First-principles data

## aqueous conversion of [HfF(OH)4(H2O)]⁻ (octahedral, singlet) to [HfF(OH)4(H2O)2]⁻ (pentagonal bipyramidal, singlet), balanced by liquid water
ωB97M-V/SMD//B3LYP-D4 with no outer waters results
remark: not checked against measurements
ΔG° at 25 °C: 32.9 kJ mol⁻¹

## aqueous conversion of [Cu(C2F3O2)(H2O)3] (distorted tetrahedral, singlet, ligand bound by 1 carboxyl O) to [Cu(C2F3O2)(H2O)2] (T-shaped, singlet, ligand bound by 1 carboxyl O), balanced by liquid water; ligand, in any protonation state: trifluoroacetate
PBE0-D3(BJ)/SMD//B3LYP-D4 with no outer waters results
remark: not checked against measurements
ΔG° at 25 °C: -9.1 kJ mol⁻¹

## aqueous conversion of [Ce(C2H4NO2)2(H2O)5]⁺ (tricapped trigonal prismatic, doublet, ligand bound by 2 amine N and 2 carboxyl O) to [Ce(C2H4NO2)2(H2O)4]⁺ (square antiprismatic, doublet, ligand bound by 2 amine N and 2 carboxyl O), balanced by liquid water; ligand, in any protonation state: glycinate
ωB97M-V/SMD//B3LYP-D4 with no outer waters results
remark: not checked against measurements
ΔG° at 25 °C: -6.8 kJ mol⁻¹

## aqueous conversion of [TiO(OH)3]⁻ (tetrahedral, singlet) to [Ti(OH)5]⁻ (trigonal bipyramidal, singlet), balanced by liquid water
ωB97M-V/SMD//B3LYP-D4 with no outer waters results
remark: not checked against measurements
ΔG° at 25 °C: 22.7 kJ mol⁻¹